Simulation summary

crystal; symmetry; method; remark; result
monoclinic Fe11O16; P2/m, No. 10; r2SCAN+U; not an altermagnet; "maximum spin polarization of the current over all directions 0.00 %; maximal altermagnetic spin-splitting energy 0.00 eV; average altermagnetic spin splitting 0.000 eV"
monoclinic SrLaCrRuO6; P2, No. 3; DFT (r2SCAN); -; "maximum spin polarization of the current over all directions 0.00 %; maximal altermagnetic spin-splitting energy 0.00 eV; average altermagnetic spin splitting 0.000 eV; altermagnetic (AM) stabilisation energy ΔE = min(E_non-AM) − min(EAM) -118.2 meV per magnetic atom"
orthorhombic Sr2MnN3; Cmcm, No. 63; DFT (r2SCAN); not an altermagnet; "maximum spin polarization of the current over all directions 0.00 %; maximal altermagnetic spin-splitting energy 0.00 eV; average altermagnetic spin splitting 0.000 eV"
orthorhombic SrV2O5; Cccm, No. 66; r2SCAN+U; not an altermagnet; "maximum spin polarization of the current over all directions 0.00 %; maximal altermagnetic spin-splitting energy 0.00 eV; average altermagnetic spin splitting 0.000 eV"
SrPrMn2As2N; I4mm; DFT (r2SCAN); -; "maximum spin polarization of the current over all directions 12 %; maximal altermagnetic spin-splitting energy 1.56 eV; average altermagnetic spin splitting 0.420 eV; altermagnetic (AM) stabilisation energy ΔE = min(E_non-AM) − min(EAM) 4.0 meV per magnetic atom"
La2Cu2O5; P2/c; r2SCAN+U; not an altermagnet; "maximum spin polarization of the current over all directions 0.00 %; maximal altermagnetic spin-splitting energy 0.00 eV; average altermagnetic spin splitting 0.000 eV"
trigonal NaCrTe2; P-3m1, No. 164; DFT (r2SCAN); -; "maximum spin polarization of the current over all directions 0.00 %; maximal altermagnetic spin-splitting energy 0.00 eV; average altermagnetic spin splitting 0.000 eV"
Fe2F7; Imma; r2SCAN+U; -; "maximum spin polarization of the current over all directions 0.00 %; maximal altermagnetic spin-splitting energy 0.00 eV; average altermagnetic spin splitting 0.000 eV; altermagnetic (AM) stabilisation energy ΔE = min(E_non-AM) − min(EAM) -1.8 meV per magnetic atom"
monoclinic Cr2(OH)3Cl3; Cm, No. 8; r2SCAN+U; not an altermagnet; "maximum spin polarization of the current over all directions 0.00 %; maximal altermagnetic spin-splitting energy 0.00 eV; average altermagnetic spin splitting 0.000 eV"
V2NiSb2; P-6m2; DFT (r2SCAN); not an altermagnet; "maximum spin polarization of the current over all directions 0.00 %; maximal altermagnetic spin-splitting energy 0.00 eV; average altermagnetic spin splitting 0.000 eV"
orthorhombic KFeF4; Pnma, No. 62; r2SCAN+U; -; "maximum spin polarization of the current over all directions 0.00 %; maximal altermagnetic spin-splitting energy 0.00 eV; average altermagnetic spin splitting 0.000 eV; altermagnetic (AM) stabilisation energy ΔE = min(E_non-AM) − min(EAM) 0.0 meV per magnetic atom"
rhombohedral Mn3Co2; R-3m, No. 166; DFT (r2SCAN); not an altermagnet; "maximum spin polarization of the current over all directions 0.00 %; maximal altermagnetic spin-splitting energy 0.00 eV; average altermagnetic spin splitting 0.000 eV"
monoclinic Li6Mn2O5F3; C2/m, No. 12; r2SCAN+U; not an altermagnet; "maximum spin polarization of the current over all directions 0.00 %; maximal altermagnetic spin-splitting energy 0.00 eV; average altermagnetic spin splitting 0.000 eV"
Gd2NiO4; I4/mmm; r2SCAN+U; not an altermagnet; "maximum spin polarization of the current over all directions 0.00 %; maximal altermagnetic spin-splitting energy 0.00 eV; average altermagnetic spin splitting 0.000 eV"
monoclinic TlCoF5; C2/c, No. 15; r2SCAN+U; -; "maximum spin polarization of the current over all directions 0.00 %; maximal altermagnetic spin-splitting energy 0.00 eV; average altermagnetic spin splitting 0.000 eV; altermagnetic (AM) stabilisation energy ΔE = min(E_non-AM) − min(EAM) -0.4 meV per magnetic atom"
monoclinic CrVBO5; C2/c, No. 15; DFT (r2SCAN); not an altermagnet; "maximum spin polarization of the current over all directions 0.00 %; maximal altermagnetic spin-splitting energy 0.00 eV; average altermagnetic spin splitting 0.000 eV"
MnSnO4; P21/c; r2SCAN+U; -; "maximum spin polarization of the current over all directions 0.00 %; maximal altermagnetic spin-splitting energy 0.00 eV; average altermagnetic spin splitting 0.000 eV; altermagnetic (AM) stabilisation energy ΔE = min(E_non-AM) − min(EAM) -3.9 meV per magnetic atom"
monoclinic ScOsO4; P2/c, No. 13; DFT (r2SCAN); not an altermagnet; "maximum spin polarization of the current over all directions 0.00 %; maximal altermagnetic spin-splitting energy 0.00 eV; average altermagnetic spin splitting 0.000 eV"
monoclinic Ca2MnRuO6; P21/c, No. 14; DFT (r2SCAN); not an altermagnet; "maximum spin polarization of the current over all directions 0.00 %; maximal altermagnetic spin-splitting energy 0.00 eV; average altermagnetic spin splitting 0.000 eV"
orthorhombic Mn(BF4)2; Pnma, No. 62; r2SCAN+U; -; "maximum spin polarization of the current over all directions 0.00 %; maximal altermagnetic spin-splitting energy 0.00 eV; average altermagnetic spin splitting 0.000 eV; altermagnetic (AM) stabilisation energy ΔE = min(E_non-AM) − min(EAM) -0.2 meV per magnetic atom"
tetragonal Tb4Fe2Ni2C4H; P42/mmc, No. 131; DFT (r2SCAN); -; "maximum spin polarization of the current over all directions 0.00 %; maximal altermagnetic spin-splitting energy 0.00 eV; average altermagnetic spin splitting 0.000 eV; altermagnetic (AM) stabilisation energy ΔE = min(E_non-AM) − min(EAM) -25.0 meV per magnetic atom"
orthorhombic BaFeN; Cmcm, No. 63; DFT (r2SCAN); not an altermagnet; "maximum spin polarization of the current over all directions 0.00 %; maximal altermagnetic spin-splitting energy 0.00 eV; average altermagnetic spin splitting 0.000 eV"
BaZnFeF7; P21/c; r2SCAN+U; -; "maximum spin polarization of the current over all directions 0.00 %; maximal altermagnetic spin-splitting energy 0.00 eV; average altermagnetic spin splitting 0.000 eV; altermagnetic (AM) stabilisation energy ΔE = min(E_non-AM) − min(EAM) -0.6 meV per magnetic atom"
monoclinic Bi2RuO5; P21/c, No. 14; DFT (r2SCAN); not an altermagnet; "maximum spin polarization of the current over all directions 0.00 %; maximal altermagnetic spin-splitting energy 0.00 eV; average altermagnetic spin splitting 0.000 eV"
rutile CrO2; P42/mnm; r2SCAN+U; -; "maximum spin polarization of the current over all directions 0.00 %; maximal altermagnetic spin-splitting energy 0.00 eV; average altermagnetic spin splitting 0.000 eV; altermagnetic (AM) stabilisation energy ΔE = min(E_non-AM) − min(EAM) -246.1 meV per magnetic atom"
orthorhombic Fe3Al2B2; Cmmm, No. 65; DFT (r2SCAN); not an altermagnet; "maximum spin polarization of the current over all directions 0.00 %; maximal altermagnetic spin-splitting energy 0.00 eV; average altermagnetic spin splitting 0.000 eV"
tetragonal CsMo2Br7; I41/amd, No. 141; r2SCAN+U+rVV10; -; "maximum spin polarization of the current over all directions 0.00 %; maximal altermagnetic spin-splitting energy 0.00 eV; average altermagnetic spin splitting 0.000 eV; altermagnetic (AM) stabilisation energy ΔE = min(E_non-AM) − min(EAM) -4.6 meV per magnetic atom"
Gd2CuO4; I4/mmm; r2SCAN+U; not an altermagnet; "maximum spin polarization of the current over all directions 0.00 %; maximal altermagnetic spin-splitting energy 0.00 eV; average altermagnetic spin splitting 0.000 eV"
MoSbO4; P-421m; r2SCAN+U; not an altermagnet; "maximum spin polarization of the current over all directions 0.00 %; maximal altermagnetic spin-splitting energy 0.00 eV; average altermagnetic spin splitting 0.000 eV"
SrV2O4; I41/amd; r2SCAN+U; not an altermagnet; "maximum spin polarization of the current over all directions 0.00 %; maximal altermagnetic spin-splitting energy 0.00 eV; average altermagnetic spin splitting 0.000 eV"
ludwigite-type NiCoFeO2(BO3); -; r2SCAN+U; -; "maximum spin polarization of the current over all directions 0.00 %; maximal altermagnetic spin-splitting energy 0.00 eV; average altermagnetic spin splitting 0.000 eV; altermagnetic (AM) stabilisation energy ΔE = min(E_non-AM) − min(EAM) -0.1 meV per magnetic atom"
tetragonal Mn4CoGa; P42/mmc, No. 131; DFT (r2SCAN); -; "maximum spin polarization of the current over all directions 14 %; maximal altermagnetic spin-splitting energy 0.68 eV; average altermagnetic spin splitting 0.105 eV; altermagnetic (AM) stabilisation energy ΔE = min(E_non-AM) − min(EAM) 54.9 meV per magnetic atom"